{"formula": "Mg₂SiGePSb₃", "sg": "P1, triclinic", "xc": "optB86b-vdW", "formation energy from the elements [eV/atom]": -0.11}
{"formula": "CdCo₂P₂", "sg": "I4/mmm, tetragonal", "case": "(100)-plane biaxial strain: +0.75%", "xc": "optB88-vdW", "cell volume per atom [A^3/atom]": 13.8}
{"formula": "HfSn3S8", "sg": "P-3m1", "xc": "HSE06+D3(BJ)", "calculated band gap [eV]": 1.58}
{"formula": "MgAl2ZrO6", "sg": "P-3m1", "xc": "HSE06", "calculated minimum direct band gap [eV]": 3.244}
{"formula": "Ta₃AlC", "sg": "Cmcm, orthorhombic", "xc": "OFR2", "electronic DOS in a window of about ±0.2 eV centered on the Fermi energy [states/eV per atom]": 0.362}
{"formula": "Ti", "sg": "P6/mmm", "case": "+1.5% uniaxial strain along [0001], other dimensions held", "xc": "r²SCAN", "lowest optical phonon frequency at Γ (imaginary shown as negative) [cm-1]": 146.1}
{"formula": "Sn₂Se₃Te", "sg": "P-6m2, hexagonal", "xc": "rVV10", "calculated band gap [eV]": 0.00}
{"formula": "CdZn₇Se₂Te₆", "sg": "Pmm2, orthorhombic", "case": "(010)-plane biaxial strain: +0.8%", "xc": "Stillinger-Weber (force field)", "E_strain [meV/atom]": 1.020, "half-trace of the in-plane stress tensor (compression negative) [GPa]": 0.736}
{"formula": "Al4Si4Te3S", "sg": "Pm", "xc": "rVV10", "cell volume per atom [A^3/atom]": 26.5}
{"formula": "Cd₂SeTe", "sg": "R3m, rhombohedral", "xc": "PBEsol+D3(BJ)", "remark": "doubtful: the gap is so narrow that the bands may be crossed or inverted", "calculated band gap [eV]": 0.10}
{"formula": "FePt₂Hg", "sg": "P4/mmm, tetragonal", "case": "keeping the FePt₂Zn lattice", "xc": "r²SCAN", "net magnetization [μB/atom]": 0.94}
{"formula": "SrMgLa2", "sg": "Pmm2", "xc": "HSE06", "lowest optical phonon frequency at Γ (imaginary shown as negative) [cm-1]": 36.27}